Computed values

Calculations on La2Ru [P4_2/mnm] with r2SCAN yield an intraband plasma frequency of 2.07 eV, an rms band velocity at the Fermi level of 3.74 ×10⁵ m/s, a figure of merit ρ_0λ of 45.4 ×10⁻¹⁶ Ω m², a lowest plasma frequency ω_p of 1.99 eV, a largest principal plasma frequency of 2.10 eV and a product of bulk resistivity and mean free path (ρ_0λ) along the optimal axis of 42.2 ×10⁻¹⁶ Ω m².
With r2SCAN, we obtain for Ca2RhPtN [P4/mmm] an intraband plasma frequency of 4.47 eV, an rms band velocity at the Fermi level of 5.54 ×10⁵ m/s, a figure of merit ρ_0λ of 14.8 ×10⁻¹⁶ Ω m², a lowest plasma frequency ω_p of 2.95 eV, a largest principal plasma frequency of 6.52 eV and a product of bulk resistivity and mean free path (ρ_0λ) along the optimal axis of 7.80 ×10⁻¹⁶ Ω m².